crystal  symmetry  theory  theoretical minimum direct band gap (G0W0+SOC) [eV]  theoretical E_g,dir − E_g (G0W0+SOC) [eV]
Bi2O3  P4/nmm  G₀W₀@r2SCAN (with r2SCAN's spin-orbit coupling added)  1.48  0.49
ilmenite ZnSnO3  -  G₀W₀@r2SCAN (with r2SCAN's spin-orbit coupling added)  3.84  0.10
AlSi2C2N  Pmn21  G₀W₀@r2SCAN  2.87  0.10
orthorhombic ZnGeN2  Pna21  G₀W₀@r2SCAN (with r2SCAN's spin-orbit coupling added)  3.40  0.00
K2Sr8Te9  R-3m  G₀W₀@r2SCAN (with r2SCAN's spin-orbit coupling added)  3.68  0.57
SeO2  Pbcm  G₀W₀@r2SCAN (with r2SCAN's spin-orbit coupling added)  5.70  0.38
BaV2O6  Pmc21  G₀W₀@r2SCAN (with r2SCAN's spin-orbit coupling added)  5.22  0.07
Sc2O2Te  P21/m  G₀W₀@r2SCAN (with r2SCAN's spin-orbit coupling added)  3.01  0.67
Bi12SnO20  I23  G₀W₀@r2SCAN (with r2SCAN's spin-orbit coupling added)  3.77  0.33
PdHfS2  P3m1  G₀W₀@r2SCAN (with r2SCAN's spin-orbit coupling added)  1.12  0.00
SiTeSe  P21/c  G₀W₀@r2SCAN (with r2SCAN's spin-orbit coupling added)  3.04  0.10
ScInO3  R-3  G₀W₀@r2SCAN (with r2SCAN's spin-orbit coupling added)  5.47  0.20